{"compound": "(101)-oriented alpha-cristobalite SiO2 with a silanol number of 4.9 OH/nm2 (all single silanols)", "system": "reaction O-InMe2* + H → O-InMe* + CH4 (ligand's removal by a hydrogen atom; following O-H* + InMe3 → O-InMe2* + CH4; the grafted In is bonded to one O and one OH of the surface), 1.63 nm² cell", "method": "transition-state theory on rev-vdW-DF2//r²SCAN+rVV10", "remark": "not checked against measurements; a lower path may exist; an electron probably moves, or a bond changes, on adsorption; the surface has already gained unpaired spins", "log10 surface reaction rate constant (s⁻¹, from the adsorbed state, 100 °C)": 10.3, "log10 surface reaction rate constant (s⁻¹, from the adsorbed state, 200 °C)": 10.7, "log10 surface reaction rate constant (s⁻¹, from the adsorbed state, 300 °C)": 11.0, "log10 surface reaction rate constant (s⁻¹, from the adsorbed state, 400 °C)": 11.2}